Computed values

Formula & Symmetry & System & Method & Remark & Result \\
\hline
Sc$_{4}$SiSe$_{2}$S & Fmmm, #69 & - & r2SCAN+rVV10 & - & N(E) within ~0.4 eV of E$_{F}$ 0.379 states/eV per atom \\
Ru3Ir2PdNi6 & Pmm2 & - & r2SCAN & - & N(E) within ~0.4 eV of E$_{F}$ 1.468 states/eV per atom \\
Fe$_{4}$O$_{5}$ & Cmcm, #63 & - & HSE06 & not the ground state & N(E) within ~0.4 eV of E$_{F}$ 0.120 states/eV per atom; spin polarisation of the electronic states near the Fermi level -100 % \\
HfZrVTe$_{6}$ & Cm, #8 & ferromagnetic (010) planes stacked antiferromagnetically & r2SCAN+D3(BJ) & - & N(E) within ~0.4 eV of E$_{F}$ 0.410 states/eV per atom; max. atomic spin moment m$_{s}$ 1.936 μB \\